First-principles data

crystal & space group & case & theory & remark & result \\
\hline
La26As13Te11Br2 & P1 & close pair & HSE06 hybrid DFT & - & density of electronic states g(E) within roughly 0.4 eV on either side of the Fermi level 0.438 states/eV per atom \\
Ti2GeN & R-3m & neutral N vacancy, 28-atom cell & r2SCAN meta-GGA & - & density of electronic states g(E) within roughly 0.4 eV on either side of the Fermi level 0.649 states/eV per atom \\
Y2HfZrN4 & P2/m & - & DFT (PBEsol) & doubtful & density of electronic states g(E) within roughly 0.4 eV on either side of the Fermi level 0.263 states/eV per atom \\
Nb$_5$Te$_4$ & I4/m & boron-on-tellurium substitution, 1 of 12 replaced & OFR2 & - & density of electronic states g(E) within roughly 0.4 eV on either side of the Fermi level 0.581 states/eV per atom \\
Ca$_3$Zn & Cmcm & neutral interstitial zinc, 24-atom supercell & r2SCAN meta-GGA & - & density of electronic states g(E) within roughly 0.4 eV on either side of the Fermi level 0.917 states/eV per atom \\
Rb2NaMgF6 & I4/mmm & Ba substituting for Rb, 1 in 6 & r2SCAN+D4 & - & density of electronic states g(E) within roughly 0.4 eV on either side of the Fermi level 1.316 states/eV per atom \\
Ag$_5$Al & Pmmn & - & r2SCAN meta-GGA & - & density of electronic states g(E) within roughly 0.4 eV on either side of the Fermi level 0.278 states/eV per atom \\
MnCo2Al & Fm-3m & Ni substituting for Co, 12.5% Ni & MGGAC & - & density of electronic states g(E) within roughly 0.4 eV on either side of the Fermi level 0.562 states/eV per atom; DOS spin polarization near E$_F$ 25.25 %; net μ$_{spin}$ per cell 17.38 Bohr magnetons; max. atomic spin moment m$_s$ 3.123 Bohr magnetons \\
Pd$_5$Se$_8$ & I$\bar{4}$m2 & neutral selenium monovacancy (3-fold site), 26-atom supercell & HSE06 hybrid DFT & - & density of electronic states g(E) within roughly 0.4 eV on either side of the Fermi level 0.280 states/eV per atom \\
TiVMo$_2$N$_4$ & P$\bar{6}$m2 & - & r2SCAN-L & - & density of electronic states g(E) within roughly 0.4 eV on either side of the Fermi level 0.409 states/eV per atom \\
NiCo$_3$Al$_2$ & P4/mmm & - & HSE12s & doubtful: the cell isn't fully relaxed & density of electronic states g(E) within roughly 0.4 eV on either side of the Fermi level 0.285 states/eV per atom; DOS spin polarization near E$_F$ -28.16 %; max. atomic spin moment m$_s$ 1.955 Bohr magnetons \\
ordered Zr$_{0.75}$Ti$_{0.25}$N & I4/mmm & neutral zirconium monovacancy (site 1 of 2), 32-atom supercell & r2SCAN meta-GGA & - & density of electronic states g(E) within roughly 0.4 eV on either side of the Fermi level 0.336 states/eV per atom \\